At the hybrid DFT (HSE06) level, wolframite-type NiMoO4 in P2/c (-2% biaxial strain in the (001) plane) shows a cell length a of 4.514 Å, a lattice constant b of 5.573 Å, a c-axis lattice parameter of 4.931 Å, a density of 5.854 g/cm^3, an average nearest-neighbour interatomic distance of 1.846 Å and a smallest first-neighbour distance of molybdenum of 1.767 Å.
According to PET-MAD-S 1.6+D3(BJ) (machine-learned potential), In<sub>5</sub>Ga<sub>3</sub>Se<sub>7</sub>S in P3m1 has a heat of formation of -0.7 eV/atom.
According to DFT (r2SCAN), Hf<sub>3</sub>V<sub>2</sub>O<sub>10</sub> in R-3m has an average volume per atom of 10 A^3/atom.
At the LAK level, BaGa<sub>2</sub>In<sub>2</sub>O<sub>7</sub> in R32 shows a computed band-gap energy of 2.0 eV.
At the EAM (force field) level, Ti5Pt3 in P-4m2 (remark: without LO-TO splitting) shows a highest phonon wavenumber at q = 0 (without LO–TO splitting) of 425 1/cm.
Experiment gives BiFeO3 (perovskite, R3c) an ordered moment of 3.7 μB (for Fe, neutron diffraction). At the DFT (r2SCAN) level, tetragonal BiFeO<sub>3</sub> shows a maximum local spin moment of 3.935 Bohr magnetons.
According to HSE06+D3, C<sub>4</sub>H<sub>4</sub>O<sub>2</sub> in P2<sub>1</sub> (at 2 GPa) has a distance from O to its farthest first-shell neighbor of 1.229 Å and a volumetric strain of -12.17 %.
According to SevenNet-l3i5 (machine-learned potential), BaBiSe<sub>2</sub>F in P4/nmm has an average volume per atom of 28 A^3/atom.
According to DFT (PBEsol), Mg<sub>3</sub>Zn<sub>2</sub>Te<sub>5</sub> in Cm has an average volume per atom of 31 A^3/atom.
According to DFT (r2SCAN), HfSiO<sub>4</sub> in P-4m2 (remark: doubtful) has a hole effective mass (harmonic mean over directions) of 3.325 m₀.
At the rVV10 level, C18H24N2O4 in P-1 (remark: doubtful) shows a CBM effective mass of 2.18 m₀.
At the DFT (r2SCAN) level, Bi<sub>3</sub>TiAl<sub>2</sub>O<sub>9</sub> in P-3m1 (remark: doubtful: the cells may be in different spin or electronic states, so their differences needn't come from the stated change) shows an average DOS within approximately ±0.4 eV of the Fermi level of 0.281 states/eV per atom.